Calculated properties

Within PBEsol, IrBiS [Pca2_1, orthorhombic] is found to have a volume of 19.3 Å³ per atom.
CaMgAu2 [P4/mmm, tetragonal] (strained +2.4% in shear between [100] and [001]) was studied in HSE06, where its density of states N(E) averaged over approximately EF ± 0.2 eV equals 0.355 states/eV per atom, its mean Fermi velocity ⟨vF⟩ equals 8.778 10⁵ m/s, its E_strained − E_unstrained equals 0.945 meV atom⁻¹ and its shear stress component equals 0.591 GPa.
Within r2SCAN0, TiSnPtS6 [R3] is found to have a calculated bandgap energy of 2.32 eV.
Within r²SCAN, TiReSn2S8 [C2/m, monoclinic] is found to have a volume of 22.2 Å³ per atom.
Ca2ZnNi2 [Immm] (+1.6% biaxial strain in the (100) plane, other dimensions held) was studied in SevenNet-l3i5 (machine-learned potential), where its lowest ω_opt(Γ) (< 0 if imaginary) equals 89.84 cm⁻¹.
ordered AuGaSe0.5Te1.5 [C2, monoclinic] was studied in PBEsol, where its average distance from the Au site to its 4 nearest neighbors equals 2.670 Å.
Within SevenNet-0 (machine-learned potential), HfSiC2 [R3m, rhombohedral] (remark: doubtful: the cell is unstable against strain in DFT) is found to have an elastic stiffness coefficient c44 of 41.27 GPa, a ν (Hill average) of 0.345, a vL (polycrystal) of 6.044 km s⁻¹, a transverse acoustic velocity vT in polycrystalline form of 2.937 km s⁻¹ and a θD from elastic constants of 418.4 K.
HfRuFe4 [F-43m, cubic] was studied in TM, where its magnetic moment per atom equals 1.53 Bohr magnetons per atom.
Within PBEsol, Sn2GePb5 [Pm, monoclinic] (biaxial ε∥ = +4.5%, (001) plane) is found to have a longest Sn–neighbour distance in the first coordination sphere of 3.034 Å and a strain perpendicular to the (001) plane of -3.534 %.
ScPdGe [P-62m, hexagonal] (cell parameters taken from TiPdGe) was studied in AM05, where its density of states N(E) averaged over approximately EF ± 0.2 eV equals 0.607 states/eV per atom.
HgGaAlTeS2Se [P1, triclinic] was studied in SevenNet-l3i5+D3(BJ) (machine-learned potential), where its volume equals 25.5 Å³ per atom.
Within PBEsol, V4PtZn [P4/mmm] is found to have a density of states N(E) averaged over approximately EF ± 0.2 eV of 1.026 states/eV per atom, an elastic stiffness coefficient c11 of 376.5 GPa, an elastic stiffness coefficient c12 of 113.0 GPa, an elastic stiffness coefficient c13 of 128.6 GPa, an elastic stiffness coefficient c33 of 305.5 GPa and an elastic stiffness coefficient c44 of 68.04 GPa.